Calculations on the (11-20) surface of gray As (R-3m) (13.3 Å film) with PBEsol yield a work function of 4.83 eV. Measurements on As (R-3m) find a work function of 3.75 eV (flagged relatively uncertain, photoemission).
Calculations on the (010) face of ordered Hf₀.₅Zr₀.₅N (C2/m, No. 12) (t_film = 6.5 Å) with r2SCAN yield a work function of 3.23 eV.
With PBEsol, we obtain for the (10-10) face of ZrMoP (P-62m, No. 189) (t_film = 17.9 Å) a work function of 3.79 eV.
With PBEsol, we obtain for the (010) face of Sn₃Ge₂Pb (Imm2, No. 44) (t_film = 13.4 Å) a work function of 4.40 eV.
With PBEsol, we obtain for a 2D slab of TaMoSe₄ a work function of 5.57 eV.
With r²SCAN+SOC, we obtain for a 2D slab of ordered Zr₀.₅Ti₀.₅Se₂ (P2/m, No. 10) (layer count 2) a work function of 5.50 eV.
With PBE, we obtain for the (11-20) face of WC-type tantalum(IV) carbide (t_film = 7.6 Å) a work function of 4.08 eV. As measured, TaC (Fm-3m) has a work function of 3.7 eV (in vacuum, approximate).
Calculations on the (001) surface of ZrTiN2 (Pmmn) (12.4 Å film) with PBE yield a work function of 2.32 eV.